Zr$_{3}$N$_{2}$S (P6$_{3}$/mmc)
functional: r²SCAN
σ$_{abs}$/V for a small spherical nanoparticle in water at λ = 400–700 nm: 24 μm²/μm³
σ$_{abs}$/V for a small spherical nanoparticle in water at λ = 700–1350 nm: 3.4 μm²/μm³

NaCuCrCl6 (C2)
functional: r²SCAN+U
hole effective mass along a direction 2° from [10$\bar{1}$]: 1.5 m_e